DFT results

At the PET-OMat-S+D3(BJ) (machine-learned potential) level, LiNbRuGe (F-43m) shows a formation energy of -0.5 eV per atom. At the DFT-PBEsol level, Li3SbSSe3 (R3m, rhombohedral) shows a lowest optical phonon at the zone centre (negative if imaginary) of 54.58 cm⁻¹, a mean electronic relative permittivity of 3.503 and a long-wavelength refractive index (mean over directions) of 1.872.